Ca$_{6}$RuO$_{8}$ in I4/mmm, No. 139, neutral point defect $\mathrm{V_{O}}$ (5-fold site), 30-atom host supercell by BEEF-vdW => total magnetization of the cell 4 μ_B, maximum local spin moment 1.809 μ_B
AgSnBi(100) slab in I4mm, No. 107, film thickness 5.0 Å by r2SCAN meta-GGA (remark: doubtful: it includes the strain energy of another functional's geometry) => surface energy σ 0.43 J/m²
CsKSiH$_{6}$ in F$\bar{4}$3m, No. 216 by GGA-PBEsol => B$_{0}$ 19 GPa
Ag$_{2}$ZnSnS$_{2}$Te$_{2}$ in Fmm2, No. 42, neutral point defect $\mathrm{V_{S}}$, 32-atom cell, chemical potentials of the pure elements by PET-OMat-S (machine-learned potential) => formation energy 1.63 eV
SrCuBiSe$_{3}$ in P$\bar{1}$, No. 2, neutral point defect $\mathrm{Bi_{Sr}}$, 36-atom cell, chemical potentials of the pure elements by PET-OMAD-S (machine-learned potential) => formation energy 4.02 eV
SrHOBr in C2/m, No. 12, point defect $\mathrm{N_{O}}$, 1 out of 8 by r2SCAN meta-GGA => total magnetization of the cell 1 μ_B, maximum local spin moment 0.284 μ_B
Ba6Ga2O in P21/c, La substituting for Ba (site 1 of 3), 1 in 24 by r2SCAN meta-GGA => D(E) averaged from about 0.4 eV below to about 0.4 eV above E$_{F}$ 0.855 states/eV per atom
Pt5Pd in P4/mmm, Cd substituting for Pd, 1 in 4 by GGA-PBEsol => D(E) averaged from about 0.4 eV below to about 0.4 eV above E$_{F}$ 1.438 states/eV per atom
TaW$_{5}$ in C2/m, No. 12, neutral point defect $\mathrm{Ta_{W}}$ (site 1 of 3), 36-atom cell, Ta-rich growth conditions by HSE06 hybrid DFT (remark: doubtful: it includes the strain energy of another functional's geometry) => formation energy -0.46 eV
AlBAs$_{2}$ in P1, No. 1, point defect $\mathrm{Si_{As}}$ (site 6 of 6), 1 out of 24 by DFT-LDA => computed largest energy gap near the Fermi level 0.533 eV, computed E$_{gap}$ (HOMO-LUMO) 0.000 eV
SrMg$_{6}$La$_{5}$ in C2/m, No. 12, neutral point defect $\mathrm{V_{La}}$ (site 2 of 3), 24-atom cell, chemical potentials of the pure elements by GGA-PBEsol => formation energy 1.66 eV
CsAgAu2Se2 in C2/m, K substituting for Cs, 1 in 6 by r2SCAN meta-GGA => cell parameter a 10.13 Å, b-axis lattice constant 6.461 Å, unit-cell edge length c 5.829 Å, average distance from the impurity site to the 18 nearest atoms 4.017 Å, relative change in volume per atom -1.840 %
LaYSc$_{6}$ in P$\bar{6}$m2, No. 187 by GGA-PBEsol => elastic constant C$_{33}$ 96.61 GPa, elastic constant C$_{44}$ 23.95 GPa, Poisson's ratio (Hill) 0.274
Ti$_{3}$SiO$_{8}$ in Pm, No. 6, neutral point defect $\mathrm{V_{O}}$ (site 4 of 8), 24-atom host supercell by r2SCAN meta-GGA => average outward movement of the atoms coordinating the defect site 0.196 Å, largest displacement of a host atom 0.348 Å
AsP in P3m1, neutral As vacancy, 36-atom cell, As-rich by r2SCAN+D3(BJ) => formation energy 2.23 eV
HfMoN in P4/nmm, No. 129 by GGA-PBEsol => D(E) averaged from about 0.2 eV below to about 0.2 eV above E$_{F}$ 0.398 states/eV per atom, Voigt–Reuss–Hill shear modulus 155.9 GPa, E$_{VRH}$ 392.9 GPa, elastic constant C$_{11}$ 499.1 GPa, elastic constant C$_{12}$ 161.1 GPa, elastic constant C$_{13}$ 157.6 GPa
La$_{3}$SeS$_{2}$ in P$\bar{3}$m1, No. 164, neutral point defect $\mathrm{V_{La}}$ (next to 6 S), 24-atom cell, chemical potentials of the pure elements by r2SCAN meta-GGA (remark: doubtful) => formation energy 2.40 eV
Si$_{2}$Te$_{2}$I in P$\bar{1}$, No. 2, 2D sheet, 1-layer-thick film by HSE06+D3 => computed minimum direct energy gap 2.635 eV
ordered In$_{0.75}$Ga$_{0.25}$P$_{0.25}$As$_{0.75}$(010) slab in Cm, No. 8, film thickness 4.2 Å by GW (G0W0 from PBEsol) => computed minimum direct energy gap 2.933 eV
CuBSe2 in Pna21 by HSE06 hybrid DFT => ΔH$_{f}$ -0.25 eV atom⁻¹
RbCaCl$_{3}$ (rubidium calcium chloride) in I4/mcm, No. 140, (100) surface, film thickness 11.0 Å by r2SCAN meta-GGA => E$_{vac}$ − E$_{VBM}$ 7.32 eV
In$_{2}$CdGa$_{5}$Se$_{6}$S$_{2}$ in R3m, No. 160, near configuration by HSE06+D3(BJ) => computed largest energy gap near the Fermi level 1.383 eV, computed E$_{gap}$ (HOMO-LUMO) 1.383 eV
Co3Se4O10Cl2 in C2/m by CAM-B3LYP (remark: doubtful: the cell isn't fully relaxed) => computed largest energy gap near the Fermi level 7.657 eV, computed E$_{gap}$ (HOMO-LUMO) 7.657 eV, maximum local spin moment 2.712 μ_B
TiRh$_{2}$Si in I4/mmm, No. 139, neutral point defect $\mathrm{Ti_{Si}}$, 32-atom cell, chemical potentials of the pure elements by r2SCAN+SOC (remark: doubtful: it includes the strain energy of another functional's geometry) => formation energy 0.82 eV